* KSrTiBiO<sub>6</sub> (F-43m): SevenNet-0 (machine-learned potential) (remark: without LO-TO splitting) highest zone-center phonon frequency 710 cm⁻¹
* TlAg<sub>2</sub>I<sub>3</sub> (Cmcm): SevenNet-0 (machine-learned potential) formation energy -0.50 eV per atom
* AgZr<sub>2</sub> (I4/mmm): DFT-PBE formation energy -0.12 eV per atom
* TiMo<sub>2</sub>TaS<sub>8</sub> (Pmm2): r2SCAN+rVV10 formation energy -1.17 eV per atom
* WC-type tantalum nitride, uniaxial [1-100] strain of +2.4%, laterally clamped: revPBE density of states within about 0.2 eV of the Fermi level 0.029 states/eV per atom, energy relative to the unstrained cell 11.51 meV/atom, uniaxial stress, positive in tension 13.89 GPa
* Ru<sub>3</sub>RhCo<sub>2</sub>Al<sub>6</sub> (Cm): PW91 calculated band gap 0.00 eV
* Cs<sub>4</sub>CdPb<sub>3</sub>Br<sub>12</sub> (Im-3m), +2.4% (001) biaxial strain: SCAN calculated band gap 1.93 eV
* SnGeSi<sub>2</sub>O<sub>8</sub> (P2/m), +3% uniaxial deformation along [010]: DFT-PBE (remark: without LO-TO splitting) highest zone-center phonon frequency 864 cm⁻¹